Calculated properties

Compound & Symmetry & Case & Theory & Remark & Result \\
\hline
ZrNiCuAl (110) surface & F-43m & 4.3-Å-thick slab & r²SCAN+rVV10 & - & specific surface energy 2.02 J/m^2 \\
h-yttrium indate & - & germanium substitutional on oxygen (site 3 of 4), sublattice concentration 1/18 & WC & doubtful: it includes the strain energy of another functional's geometry & substitution energy 8.27 eV \\